Computed values

According to HSE06 + spin-orbit coupling, Ag5BiSe4 (Immm, No. 71) has a undoped Seebeck coefficient (c, 300 K) of 702 μV/K, a undoped Seebeck coefficient (c, 600 K) of 107 μV/K and a undoped Seebeck coefficient (c, 900 K) of -117 μV/K.

According to r2SCAN meta-GGA, Cu2HgSiS4 (I-42m) has a band gap's slope at 300 K (by vibrations at a fixed lattice) of -0.13 meV/K, a band gap's zero point shift (by vibrations at a fixed lattice) of -56 meV and a band gap's shift at 300 K (by vibrations at a fixed lattice) of -77 meV.